Computed values

rhombohedral Mg3NiSbTe2 (space group R3m), (10-17) face by r²SCAN (remark: on the Mg side of (10−17), next to Mg and Ni) => energy of H2's fragments side by side in r2SCAN -0.75 eV
tetragonal Fe9Ga (space group P4/m), (210) face by r²SCAN => work function 4.53 eV
HfZr2O6 (space group P21/c) by r²SCAN => density 7.20 g/cm³, energy above competing phases 0 meV/atom, cohesive energy 7.63 eV/atom
orthorhombic MgZn8P2Se6 (space group Imm2) by r2SCAN+rVV10 => magnetic moment 0.00 μB/atom